Calculated properties

Formula; Space group; System; Method; Remark; Result
T-phase (P42/nmc) Hf₀.₅Zr₀.₅O₂ (112) film with 8 layers of metal ions and vacuum on both sides; -; indexed on a 3.6 × 3.6 × 5.2 Å cell, Hf and Zr in alternate planes, 2×1 cell, bare; one-shot HSE06 on r²SCAN+rVV10 orbitals and geometries; "not checked against measurements; it may have no barrier to the lower form; only metastable; the k-mesh can miss a band edge"; "ionisation energy (mean of both faces) 7.16 eV; electron affinity (mean of both faces) 1.91 eV; calculated band gap (counting any surface states) 5.26 eV"
rutile TiO2 with 2 Sc for Ti and 1 O vacancy in 8 formula units; -; lowest arrangement found, (110) film clamped to the lattice of MoO2, space group Cm, the ideal rutile cell's axes a ≤ b, single domain at 0 K and fixed strain; DFT (PBEsol); "the same calculation in r2SCAN+rVV10 missed its lab check; for one orientation of the dopants; r2SCAN+rVV10 missed a lab check of how strain shifts anatase's soft mode; undoped rutile TiO2 comes out much too soft"; "polarization induced by 1 MV/cm (normal to the film, in the softer sense) 0.81 μC/cm²; energy density stored at 1 MV/cm (normal to the film, in the softer sense) 0.41 J/cm³"
Y-substituted GaN in the layered hexagonal phase, kept flat, with Y at 33.3% cation-site occupancy; -; clamped to the wurtzite phase's (0001) plane at +3% biaxial strain, one quasi-random Ga32Y16N48 cell; r²SCAN+rVV10; -; "volume per cation site 25.88 Å³; c/a ratio 1.395; mean in-plane stress (positive if tensile) -3.0 GPa"
second transition state in the aqueous cleavage of the Si-Si bond of Si(OH)3-SiH3 (a cluster model of silicon) by NH2O⁻; -; "3 further explicit waters, etchant at 1 mol/L, associative path; at this point: Si-Si breaks"; B3LYP-D4/C-PCM; -; "Si-Si distance (bond to the leaving group) 3.067 Å; magnitude of the imaginary frequency 132 cm-1"
amorphous SiO₂ with 4.1 OH/nm²; -; "reaction O-[C3H9Si]* + Hf(NO3)4 → O-Hf(NO3)3* + [C3H9Si]NO3 at a full inhibitor layer of (dimethylamino)trimethylsilane (bound by SiMe3(NMe2) + H* → SiC3H9* + C2H7N; 2.8 per nm²), 1.45 nm² cell, gas at 10 Pa"; transition-state theory on optB88-vdW//r²SCAN+rVV10; "not checked against measurements; one patch of a glass that a learned potential made; the slab has a lower form; with estimated vibrations"; "log10 of the net rate per site in s⁻¹, ignoring competing reactions (150 °C) -15.7; log10 of the net rate per site in s⁻¹, ignoring competing reactions (250 °C) -13.2; log10 of the net rate per site in s⁻¹, ignoring competing reactions (350 °C) -11.4"
the product complex of the gas-phase reaction H2O + Si(OCH3)(OSiH3)3 → CH3OH + Si(OH)(OSiH3)3; -; "singlet; second reactant: a molecular model of a methoxy group; surface modeled: silica"; PW6B95-D3(BJ)//ωB97X-D3(BJ); not checked against measurements; enthalpy at 298 K relative to the separated reactants -26.7 kJ/mol
monoclinic HfO2; P21/c; vanadium (V, which isn't a vacancy) on Hf's site, net spin 0 μB at charge +1 and 1 μB at charge 0; HSE06 + one-dimensional multiphonon theory; "the host also self-traps holes; depends on where the coupling is taken; such values missed their lab check badly, and real capture can be far faster"; "direct multiphonon capture cross-section at 300 K (hole capture at charge 0) 3.4e-16 cm²; direct multiphonon capture cross-section at 150 K (hole capture at charge 0) 2.7e-16 cm²; direct multiphonon capture cross-section at 450 K (hole capture at charge 0) 4.7e-16 cm²; direct multiphonon capture coefficient at 300 K (hole capture at charge 0) 2.2e-09 cm³/s; activation energy of the capture cross-section near 300 K (hole capture at charge 0) 0.02 eV"
amorphous In-Zn-O with In:Zn = 1:3; -; "O atom (bonded to 1 In and 3 Zn; 2.70 Å from the defect) at interstitial H (charge -1; as H on metal; nearest metals Zn at 1.7 Å, Zn at 1.8 Å, In at 2.7 Å, Zn at 2.7 Å and Zn at 2.9 Å)"; LAK on r²SCAN geometries; "such values missed their lab check; a learned potential made the glass; usually not the lowest form at this charge"; quadrupole coupling C_Q of ¹⁷O 2.65 MHz
amorphous Al₂O₃ with 7.2 OH/nm²; -; reaction O-H* + GaCl3 → O-GaCl2* + HCl, 1.11 nm² cell; optB88-vdW//r²SCAN+rVV10; "r2SCAN+rVV10 missed its lab check on barriers; includes a surface proton's move; one patch of a glass that a learned potential made; other bonds change too; the saddle covers only part of the step; the slab has a lower form"; activation barrier (from the adsorbed state) 1.24 eV
glassy Ga₂O₃; -; O atom (bonded to 3 Ga at 1.82 to 1.95 Å), defect-free, quenched sample 3; DFT (r2SCAN); "such values missed their lab check; a learned potential made the glass"; "quadrupole coupling C_Q of ¹⁷O 3.37 MHz; field-gradient asymmetry η 0.89"
single Ca interstitial in a-C:H with 36% H content; -; charge +1, mean over cells' lowest sites; DFT (r2SCAN); "this method missed its lab check; the glass is a bond-switching model; charge or spin leaves the guest in some cells"; distance from Ca to its nearest atom 2.19 Å
gas-phase dissociation CH2tBu⁻ → Me2C=CH2 + CH3⁻; -; parent molecule: neopentyl radical; ωB97M-V//ωB97X-D3(BJ); not checked against measurements; dissociation energy at 0 K 0.90 eV
amorphous In-Ga-Zn oxide (In:Ga:Zn = 1:2:1); -; "O atom (bonded to 2 Ga and 1 Zn; 3.30 Å from the defect) at interstitial H (charge +1; as a hydroxyl; nearest metals Ga at 2.3 Å, Zn at 2.4 Å, Ga at 2.5 Å, Zn at 2.7 Å and Ga at 2.9 Å)"; DFT (r2SCAN); "not checked against measurements; a learned potential made the glass; without the cell's charged background, about 0.2 eV higher per unit of positive charge; with the core hole its sign may differ"; "initial-state O 1s binding-energy shift (relative to its element's mean in the defect-free film) 0.08 eV; initial-state O 1s binding-energy shift (relative to the same atom without the defect) 0.23 eV"
CH₃C(CH₃)NH(a) → CH₃C(CH₃)N(a) + H(a) on CoSi(100)-Co/Si; -; -; harmonic transition-state theory on RPBE//rev-vdW-DF2; -; "log10 of the forward rate constant in s⁻¹ (200 °C) 5.0; log10 of the forward rate constant in s⁻¹ (300 °C) 6.7; log10 of the forward rate constant in s⁻¹ (400 °C) 7.9; log10 of the backward rate constant in s⁻¹ (300 °C, per site at unit coverages) 3.3; log10 of the reaction probability per collision from the gas (300 °C) -6.9"
rutile TiO2 with 4 Ce for Ti in 8 formula units; -; one quasi-random cell, stress-free, space group P1, the ideal rutile cell's axes a ≤ b, single domain at 0 K and fixed strain; DFT-LDA; "the same calculation in r2SCAN+rVV10 missed its lab check; the rutile cell is partly reconstructed; the cell is polar, so this may be a frozen ferroelectric's response; undoped rutile TiO2 comes out much too soft"; "mean static permittivity 33.7; static permittivity along a 31.7; static permittivity along b 31.2; static permittivity along c 38.2"
amorphous SiBCN with 8% H (modelled as Si28B24N54C8H10); -; reaction B-N + HF → B-F + H-N of one molecule with one B-N bond, at one 1.44 Å bond picked for a low transition state, with the attacked B bonded to 3 N, and the leaving N to 1 H, 1 B and 1 Si at angles of 116° and 118° to the bond, at the transition state; r²SCAN+rVV10; "the glass is a bond-switching model; the highest of 2 saddles; the attacked bond doesn't fully break"; "imaginary wavenumber with the rest of the glass held still 272 cm-1; distance from the attacked B to the leaving N 1.49 Å; distance from the attacked B to the molecule's F 2.49 Å; distance from the molecule's F to the transferred H 1.09 Å; distance from the leaving N to the transferred H 1.47 Å"